[HSE06] PbZrP2O8 [No. 164], at the lattice parameters of BaZrP2O8: calculated band gap = 5.47 eV
[vdW-DF-C09] InGaZnO4 [R3m], -2% biaxial strain in the (0001) plane: calculated smallest direct gap = 1.187 eV; vs observed: unstrained InGaZnO4 (R-3m): band gap 3.5 eV (single crystal)
[HSE12+SOC] Cr3Si-type Nb3Rh, +1.5% equibiaxial strain in (001) (remark: without LO-TO splitting): top optical phonon = 323 cm-1
[PBEsol] V3WSi2C2 [No. 156]: elastic constant C33 = 346.7 GPa, elastic constant C44 = 198.3 GPa, Poisson's ratio (Hill average) = 0.273, longitudinal speed of sound in a polycrystal = 7.200 km/s, transverse speed of sound in a polycrystal = 4.021 km/s, elastic Debye temperature = 591.0 K